Calculated properties

crystal & space group & method & energy to release solid Zn [eV per Zn atom] & first-step mass loss due to Zn release [%] \\
\hline
SnZnP2 & P-4m2 & r2SCAN & 0.95 & 24.5 \\